Calculated properties

TASK on r²SCAN geometries predicts that hexagonal ZnO (P63mc) with V substituting for 6.25% of the Zn atoms (2.6×10²¹ cm⁻³) (without spin-orbit coupling, periodic arrangement of neutral dopant atoms, undoped bulk r2SCAN cell dimensions) (remark: not checked against measurements; dopant states pin the Fermi level, so the carrier count is an estimate) has a centre energy of the second-lowest majority-spin V d band in the conduction band relative to Ev of 4.09 eV, an E − EV at the bottom of the second-lowest majority-spin V d conduction-band level of 3.93 eV, an E_top of the second-lowest majority-spin V d conduction-band level − E_VBM of 4.39 eV, a filling fraction of the second-lowest V d level in the conduction band for the majority spin of 0.0 % and a V projection of the second-lowest majority-spin V d-like band in the CB of 71 %.